Computed values

Within VASP (PBE, half hole), HO–Si(O)–O–Si–CCH dimers at +0.5% strain is found to have an O(1s) core-electron binding energy shift of -0.05 eV and a Si 2p chemical shift for the right-hand atom of 1.40 eV. Within VASP (PBE, half hole), F–Si(NH)–O–Si–CH3 dimers at +1% strain is found to have an O(1s) core-electron binding energy shift of -0.91 eV, a Si(2p) core-electron binding energy shift at the left atom of 2.05 eV and a Si 2p chemical shift for the right-hand atom of 1.17 eV. H3CO–Si(NH)(O)–O–Si–CCH dimers at +1% strain was studied in VASP (PBE, half hole), where its O(1s) core-electron binding energy shift equals 0.32 eV and its Si 2p chemical shift for the right-hand atom equals 1.45 eV. Within r2SCAN ΔSCF with a full core hole, the H3CO–Si–CH2–Si(O)(O)–OH dimer-terminated surface is found to have an O(1s) core-electron binding energy shift of 0.39 eV, a Si(2p) core-electron binding energy shift at the left atom of 1.35 eV and a Si 2p chemical shift for the right-hand atom of 2.47 eV.